Calculated properties

* Cu₄SO (space group #215): GW (G0W0@PBE) calculated band gap 1.3 eV